Simulation summary

Q: What does PBEsol give for ZrSnSrBaO6 (#47)?
A: The formation energy per atom is -2.84 eV per atom.

Task: estimate the PBEsol result for AlGa5N6 (#146) (+1% uniaxial strain parallel to [0001]).
Answer: hole effective mass (harmonic mean over directions) 0.510 m_0, strain-induced change in total energy 1.167 meV per atom and uniaxial tensile stress (negative in compression) 3.446 GPa

Task: estimate the rev-vdW-DF2 result for Hf2TiS3Se3 (#156).
Answer: formation energy per atom -1.45 eV per atom

Task: estimate the PBE result for Al3Ga2CuO8 (#8) (+2.25% shear deformation between [001] and [010]).
Answer: strain-induced change in total energy 1.128 meV per atom and shearing stress (τ) 1.441 GPa

Q: What does vdW-DF-C09 give for ordered W0.25Mo0.75O3 (#6) (+1% uniaxial strain parallel to [100])?
A: The theoretical smallest valence-to-conduction band gap at the same k-point is 2.401 eV.

Task: estimate the vdW-DF result for MoSnSe4 (#164).
Answer: density of states within about 0.4 eV of the Fermi energy 0.281 states/eV per atom

Q: What does PET-OMat-S (machine-learned potential) give for VWN2 (#194)?
A: The V/N is 9.4 Å³/atom.

Task: estimate the MACE-MPA-0 (machine-learned potential) result for AsNiO3 (#167) (remark: not the ground state; doubtful: it relaxed to a cell whose proportions differ from the given one's by over 8%).
Answer: Hill shear modulus 56.54 GPa, VRH Young's modulus 148.4 GPa, C11 243.2 GPa, C12 119.0 GPa, C13 86.16 GPa and C33 158.9 GPa

Q: What does LDA give for Y2C3 (I-43d) (-1.5% uniaxial strain along [111])?
A: The density of states within about 0.4 eV of the Fermi energy is 0.338 states/eV per atom.

Q: What does PBE give for HgCdSn3Se5 (#8)?
A: The formation energy per atom is -0.36 eV per atom.

Q: What does LDA give for a sheet of BiPSeTe2?
A: The CBM effective mass is 0.09 m_0.

Q: What does PET-OMat-S (machine-learned potential) give for SnSi3Ge4 (Pmm2) (+2% biaxial strain in the (001) plane)?
A: The V/N is 24.2 Å³/atom.